Calculated properties

Crystal; Case; Method; Shortest bond from adsorbate N to surface Ga [Å]; Largest change in nitrogen-oxygen bond length on adsorption [Å]
NO adsorbed on bare GaAs(110); coverage 0.74 per nm², intact; r2SCAN+rVV10; 2.17; 0.008